[hybrid DFT (HSE06)] Ga4B3As7 in R3m, no. 160: computed E_g^dir = 0.915 eV, harmonic mean of the directional hole effective masses = 0.175 m_0
[r²SCAN+D3(BJ)] GaVO4 (gallium vanadate) in F-43m, no. 216: computed E_g^dir = 4.225 eV
[DFT-PBEsol] cubic cesium silver indium chloride, with the lattice vectors of Cs2AgBiCl6: computed E_g^dir = 0.923 eV
[GLLB-SC] ordered Sn0.5Si0.5O2 in I-4, no. 82, biaxially strained by +4.5% in the (001) plane: computed E_g^dir = 6.767 eV
[HSE06+D3] TeAsCl in P6_3mc, no. 186: computed E_g^dir = 1.876 eV
[HISS] In2GaTeSe2 in P3m1, no. 156, under uniaxial strain of -1.6% in the [11-20] direction: computed E_g^dir = 0.948 eV
[DFT-PBEsol] BaCdO2 in P3_121, no. 152, with the lattice vectors of BaZnO2: computed E_g^dir = 2.053 eV
[TASK] Cs3Br2I in P-3m1, no. 164: computed E_g^dir = 7.013 eV
[DFT (r2SCAN)] Cs2AlF5 (cesium pentafluoroaluminate) in P4/mmm, no. 123: computed E_g^dir = 6.795 eV
[GW (G0W0 from r²SCAN)] Rb2AuH5 in I4mm, no. 107, biaxially strained by +3.6% in the (001) plane: computed E_g^dir = 3.794 eV
[GW (G0W0 from r²SCAN)] Pb3Ga2O6 in I4/mmm: computed E_g^dir = 2.227 eV
[DD-RSH-CAM] ZnHfSiO5 in C2/c, no. 15: computed E_g^dir = 7.706 eV
[hybrid DFT (HSE06)] In2Al2P3As in Pmm2: computed E_g^dir = 1.888 eV
[WC] RbAg2RhF6 in R-3, no. 148, biaxially strained by +0.8% in the (11-20) plane: computed E_g^dir = 1.754 eV
[hybrid DFT (HSE06)] ordered Sc0.5Al0.5N in R3m, no. 160, biaxially strained by -3% in the (11-20) plane, cell otherwise fixed: computed E_g^dir = 4.380 eV
[PBEsol0] ordered Mg0.25Zn0.75S0.75Se0.25 in Amm2, no. 38, biaxially strained by -3% in the (001) plane, cell otherwise fixed: computed E_g^dir = 3.913 eV
[hybrid DFT (HSE06)] In2GaAlAs3P in Cm, +1% biaxial strain in the (001) plane: computed E_g^dir = 1.230 eV, strain energy = 1.876 meV per atom, average in-plane stress (σ_xx + σ_yy)/2 (tensile > 0) = 1.197 GPa
[WC] Ba2ZnTe2F2 in P-4m2, no. 115: computed E_g^dir = 1.456 eV
[hybrid DFT (HSE06)] ordered Mg0.5Cd0.25Zn0.25Te in P3m1, no. 156: computed E_g^dir = 2.045 eV
[hybrid DFT (HSE06)] CsZnSb in P-6m2, no. 187: computed E_g^dir = 1.111 eV
[DD-RSH-CAM+SOC] RbZn2BO3Cl2 in R32, no. 155: computed E_g^dir = 8.678 eV
[mTASK] InGaBP3 in P3m1, -1% biaxial strain in the (0001) plane: computed E_g^dir = 0.965 eV
[DFT (r2SCAN)] Y3GaAlN5 in R3m: computed E_g^dir = 1.945 eV
[r²SCANh] B2Cl3I3 in Pm: computed E_g^dir = 4.366 eV
[hybrid DFT (HSE06)] ordered Sc0.5In0.25Al0.25N in R-3m, no. 166: computed E_g^dir = 3.426 eV
[sX-LDA] AlBN2 in Pmn2_1, no. 31: computed E_g^dir = 5.681 eV
[hybrid DFT (HSE06)] Sc2GeSb2Te7 in P-3m1: computed E_g^dir = 0.788 eV
[r²SCAN+D4+SOC] Ca2Zn3Se4Te in Imm2: computed E_g^dir = 1.463 eV
[GW (G0W0 from HSE06)] In2BiSbS6 in Pmn2_1, no. 31, biaxially strained by -0.75% in the (100) plane: computed E_g^dir = 2.632 eV
[MS2] orthorhombic barium titanate: computed E_g^dir = 3.082 eV [experimental value: BaTiO3 (tetragonal, P4mm): smallest direct gap = 3.05 eV (single crystal, 298 K, from k^2 extrapolation, optical absorption edge)]
[r²SCAN0] Sn3Cd2HgTe6 in P3m1, no. 156: computed E_g^dir = 1.806 eV
[mBJ+SOC] ordered AlP0.5Sb0.5 in P3m1, no. 156, biaxially strained by +3% in the (0001) plane, cell otherwise fixed: computed E_g^dir = 0.556 eV